First-principles data

Compound & System & Theory & Remark & Transition-state energy (relative to the separated reactants) [eV] & Activation barrier (from the adsorbed state) [eV] & Reaction energy (from the separated reactants to the adsorbed products) [eV] & Reaction energy (from the separated reactants to the separated products) [eV] \\
\hline
OH-terminated amorphous Al2O3 (7.2 OH nm⁻²) & reaction Mo(CO)6 → Mo(CO)5* + CO at a full inhibitor layer of ethanethiol (bound by EtSH + OH* → C2H5S* + H2O; 4.5 per nm²), less one molecule per cell,, 1.11 nm² cell & rev-vdW-DF2//r2SCAN+rVV10 & not checked against measurements; one patch of a glass that a learned potential made; the slab has a lower form & 0.66 & 1.23 & 0.41 & 0.41 \\